First-principles data

r²SCAN run on tetragonal Ca2Ni3RhGe4 in P-4m2 finished: nearest neighbours (Ni–Ge) = 2.37 Å, nearest neighbours (Rh–Ge) = 2.44 Å, nearest neighbours (Ca–Ni) = 3.08 Å
r²SCAN run on monoclinic Mg3AgGa in C2/m finished: nearest neighbours (Ga–Ga) = 2.70 Å, nearest neighbours (Mg–Ag) = 2.79 Å, nearest neighbours (Mg–Ga) = 2.80 Å
r²SCAN run on K4Li2TiGe4O13 in P4nc finished: nearest neighbours (Ti–O) = 1.69 Å, nearest neighbours (Ge–O) = 1.71 Å, nearest neighbours (Li–O) = 1.95 Å, nearest neighbours (K–O) = 2.64 Å
r²SCAN+U+rVV10 run on triclinic KCu2MnCl8 in P-1 finished: nearest neighbours (Cu–Cl) = 2.29 Å, nearest neighbours (Mn–Cl) = 2.30 Å, nearest neighbours (K–Cl) = 3.19 Å